Computed values

crystal & space group & method & density of states within about 0.4 eV of the Fermi level [states/eV per atom] \\
\hline
Zn$_2$CaSb$_2$ & #164 & DFT-PBEsol & 0.069 \\